r2SCAN+rVV10 shifted to the HSE06 gap run on Mo2 Se6 W1 (space group P3m1) finished: ordinary-ray index of refraction at a wavelength of 589 nm = 4.64, n (E ∥ c, λ = 589 nm) = 3.26
r2SCAN+rVV10 shifted to the HSE06 gap run on AlPS4 (aluminum thiophosphate) (space group I222) finished: n (E ∥ a, λ = 589 nm) = 2.27, refractive index along the b axis at 589 nm = 2.08, n (E ∥ c, λ = 589 nm) = 2.10
r2SCAN shifted to the HSE06 gap run on La1 N2 Nd1 (space group R-3m) finished: ordinary-ray index of refraction at a wavelength of 589 nm = 2.65, n (E ∥ c, λ = 589 nm) = 2.66
r2SCAN+U shifted to the HSE06 gap run on Ag1 Ba1 F6 Ni1 (space group C2) finished: refractive index at 589 nm at 33° to the c axis = 1.52, n (λ = 589 nm, E at 35° to a) = 1.64, refractive index along the b axis at 589 nm = 1.74
r2SCAN+rVV10 shifted to the HSE06 gap run on La1 Rb1 Se4 Ti1 (space group P21/m) finished: refractive index at 589 nm normal to the ab plane = 2.52, refractive index along the b axis at 589 nm = 2.69, n (E ∥ a, λ = 589 nm) = 2.73
r2SCAN shifted to the HSE06 gap run on K3PrPm2O6 (space group C2/m) finished: refractive index at 589 nm normal to the ab plane = 1.80, n (E ∥ a, λ = 589 nm) = 1.90, refractive index along the b axis at 589 nm = 1.90
r2SCAN+rVV10 shifted to the HSE06 gap run on Be1 Cd1 Te2 (space group P-4m2) finished: ordinary-ray index of refraction at a wavelength of 589 nm = 2.89, n (E ∥ c, λ = 589 nm) = 2.96
r2SCAN+rVV10 shifted to the HSE06 gap run on Br2 S1 Sc2 Se1 (space group Pmm2) finished: n (E ∥ a, λ = 589 nm) = 2.55, refractive index along the b axis at 589 nm = 2.66, n (E ∥ c, λ = 589 nm) = 2.36
r2SCAN shifted to the HSE06 gap run on Li3As (lithium arsenide) (space group P63/mmc) finished: ordinary-ray index of refraction at a wavelength of 589 nm = 2.90, n (E ∥ c, λ = 589 nm) = 2.98 [experiment: refractive index 2.28 (at 589 nm)]
r2SCAN+U shifted to the HSE06 gap run on Mn4 O13 Sr7 (space group P21/c) finished: refractive index at 589 nm at 36° to the c axis = 2.01, refractive index along the b axis at 589 nm = 2.03, n (λ = 589 nm, E at 31° to a) = 2.12
r2SCAN+rVV10 shifted to the HSE06 gap run on Ag1 F1 O2 Te1 (space group P21/m) finished: n (λ = 589 nm, E at 19° to a) = 2.00, refractive index at 589 nm at 18° to the c axis = 2.13, refractive index along the b axis at 589 nm = 2.17
r2SCAN+rVV10 shifted to the HSE06 gap run on C6H10Cl2N2O (space group P-1) finished: refractive index at 589 nm at 40° to the c axis = 1.60, refractive index at 589 nm at 50° to the c axis = 1.86, n (λ = 589 nm, E at 47° to a) = 1.89
r2SCAN+rVV10 shifted to the HSE06 gap run on Cu1 F8 Zn2 (space group P-1) finished: n (λ = 589 nm, E at 29° to a) = 1.88, refractive index at 589 nm at 39° to the c axis = 2.58, n (λ = 589 nm, E at 29° to b) = 2.80
r2SCAN shifted to the HSE06 gap + spin-orbit coupling run on Bi1 Ca4 N1 Te1 (space group Cmcm) finished: n (E ∥ a, λ = 589 nm) = 3.24, refractive index along the b axis at 589 nm = 3.17, n (E ∥ c, λ = 589 nm) = 3.17
r2SCAN shifted to the HSE06 gap run on Cr4 O2 S1 Se1 (space group Pm) finished: refractive index at 589 nm at 27° to the c axis = 3.42, refractive index along the b axis at 589 nm = 3.60, n (λ = 589 nm, E at 41° to a) = 4.43
r2SCAN shifted to the HSE06 gap run on Fr2 H4 Mg1 (space group I4/mmm) finished: ordinary-ray index of refraction at a wavelength of 589 nm = 1.96, n (E ∥ c, λ = 589 nm) = 1.94